1. zinc-blende GaSb (F-43m), Cl on Sb's site, charge +2: r2SCAN (remark: rough, as an atom is too loosely held to be harmonic) on-site spring constant k_min of chlorine in the most compliant direction 0.9 eV/Å², on-site IFC of Cl (intermediate axis) 1.3 eV/Å², maximum principal value of the onsite force-constant tensor Φii of the chlorine atom 1.5 eV/Å²